First-principles data

According to PET-OMat-S (machine-learned potential), the (010) surface of Rh2O3 (Pbcn) (7.7 Å film) has a surface energy of 1.43 J/m2.
According to LDA, a (100)-oriented PbCd4Te5 surface (Imm2, no. 44) (d_slab = 9.2 Å) (remark: doubtful: it includes the strain energy of another functional's geometry) has a surface energy of 0.31 J/m2.